When a Si vacancy near the interface of SiO2 on Si(111) (4.0 Å into the Si from interface 1, at a site bonded to 4 Si) is calculated with HSE06 hybrid DFT (remark: one site in one model; a nearby site is lower; a lower state of another sort isn't counted; this method missed its lab check), the thermodynamic charge-state transition energy (0/-1) from the top of the silicon valence band is 0.83 eV, the Ec − E(0/-1), Si is 0.29 eV, the trap energy ET − EV for the 0/-1 transition, with respect to the a-SiO₂ valence band is 4.33 eV and the conduction band minimum of amorphous SiO₂ minus the (0/-1) charge transition level is 3.14 eV.
When near-interface H interstitial in HfO₂/Si(001) (amorphous HfO₂ against the lower Si(001) face, interface 2, 0.6 Å into the HfO₂, with 1 O bond(s) at charge +1 and 1 Si bond(s) at charge -1) is calculated with HISS (remark: one site in one model; one charge is only metastable; the same calculation in HSE06 missed its lab check), the thermodynamic charge-state transition energy (+1/0) from the top of the silicon valence band is 1.95 eV.
When a Si dangling bond (backed by three Si, a model of the Pb1 centre) with added S near the interface of Si₄O₅N₂ on a Si(001) substrate (1.1 Å from interface 2 on the Si side) is calculated with HSE06 hybrid DFT (remark: one site in one model; a lower structure may be missing; the passivant also bonds to other atoms; this method missed its lab check), the thermodynamic charge-state transition energy (+1/0) from the top of the silicon valence band is 0.59 eV and the thermodynamic charge-state transition energy (0/-1) from the top of the silicon valence band is 0.83 eV.
When an O vacancy near the interface of Al2O3 on Si(001) (6.7 Å into the amorphous Al2O3 from interface 2, the lower (001) face of Si against Al2O3, at a site bonded to 3 Al) is calculated with HSE06 hybrid DFT (remark: one site in one model; this method missed its lab check), the thermodynamic charge-state transition energy (+1/0) from the top of the silicon valence band is 0.89 eV, the Ec − E(+1/0), Si is 0.23 eV, the trap energy ET − EV for the +1/0 transition, with respect to the a-Al₂O₃ valence band is 3.78 eV and the conduction band minimum of amorphous Al₂O₃ minus the (+1/0) charge transition level is 1.66 eV.